Simulation summary

TaFePt2 (112) surface (I4/mmm, #139) by RPBE → adsorption energy of CO by RPBE -1.314 eV
BaMgTe2O7 (Ama2, #40) by HSE06+D3 → energy of formation -1.91 eV per atom
Nb2Cu (Fmmm, #69) by DFT-PBEsol → shear modulus 58 GPa, Young's modulus 157 GPa
YGa6 (P4/nbm), (201) surface by DFT (r2SCAN) → adsorption energy of H by r2SCAN -0.12 eV, adsorption energy of N by r2SCAN -0.22 eV, adsorption energy of H less that of N by r2SCAN 0.10 eV
spinel Mg2GeO4 (100) surface by r2SCAN+rVV10 → surface energy 1.88 J/m²
zircon (ZrSiO4) by r2SCAN+rVV10 → density 4.66 g/cm³, energy above competing phases -52 meV/atom, cohesive energy 7.15 eV/atom [measured: density = 4.7 g/cm³ (zircon, 298 K)]
AgBSe2 (I-42d) by DFT (r2SCAN) → energy of formation -0.13 eV per atom
Ta2CrB2 (211) surface (P4/mbm, #127), ISPIN = 1 by DFT (r2SCAN) → surface energy 3.75 J/m²
Ti2Co7 (Fmmm, #69) by DFT (r2SCAN) → volume 12.0 Å³ per atom
SrLa2Se4 (I-42d, #122) by r2SCAN+rVV10 → volume 27.1 Å³ per atom
Ti2Pd3 (Cmcm) by DFT (r2SCAN) → energy of formation -0.62 eV per atom
MgPSe2S (C2/m) by the study of doping limits (r2SCAN+rVV10, against HSE06's band edges) → n-type doping limit below the conduction-band bottom 1.07 eV, p-type doping limit above the valence-band top 0.15 eV
Mn14FeCo (P4/mmm) by DFT (r2SCAN) → net moment 0.61 μB per atom
PtSi2 (Pnnm, #58), isolated Hg impurity by DFT (r2SCAN) → heat of solution of Hg 1.59 eV, heat of solution of Hg at saturation 1.59 eV, change of volume by one atom of Hg 9.2 Å³
In2TeSe2 (I41md, #109) by DFT (r2SCAN) → density 4.84 g/cm³, energy above competing phases -7 meV/atom, cohesive energy 3.04 eV/atom
BaPdGe3 (I4mm), (111) surface by DFT (r2SCAN) → surface energy 0.78 J/m²
Mn4Co3 (R-3), (40-41) surface by DFT (r2SCAN) → surface energy 2.39 J/m²
Sr3Ge2O7 (P21/m) by r2SCAN+rVV10 → volume 15.6 Å³ per atom
ordered GeTe0.25S0.75 (P-1, #2) by r2SCAN+D4 → shear modulus 16 GPa, Young's modulus 41 GPa
Sc4SiS2 (Cmcm) by r2SCAN+rVV10 → shear modulus 53 GPa, Young's modulus 135 GPa
Ta4W (110) surface (I4/m, #87) by DFT-PBEsol → work function 3.92 eV
ScAlCO (P63mc, #186) by hybrid DFT (HSE06) → net moment 0.00 μB per atom
Cd2SiO4 (Pnma, #62) by r2SCAN+rVV10 → density 4.93 g/cm³, energy above competing phases 75 meV/atom, cohesive energy 4.74 eV/atom
Al2GeSe (I-42d, #122) by DFT (r2SCAN) → binding energy of a hydrogen-like donor 43.8 meV, orbital radius of a hydrogen-like donor 13.5 Å, static permittivity that screens a point charge 12.1